DFT results

When BaCdFSb in P4/nmm, No. 129 is calculated with DFT-r2SCAN, the electron effective mass is 0.20 electron masses.
When Cl6K2Ta in Fm-3m, No. 225 (uniaxial [110] strain of +1%) is calculated with DFT-PBEsol, the density of states within about 0.2 eV of the Fermi level is 0.781 states/eV per atom, the energy relative to the unstrained cell is 0.001 meV/atom and the uniaxial stress, positive in tension is 0.217 GPa.
When Al4Zn in Ccce, No. 68 is calculated with DFT-PBEsol (remark: without LO-TO splitting), the highest zone-center phonon is 323 cm⁻¹.
When Co4Ge7Si in C2, No. 5 (uniaxial [100] strain of -0.75%) is calculated with PET-OMat-S (machine-learned potential), the volume is 14.3 Å³ per atom.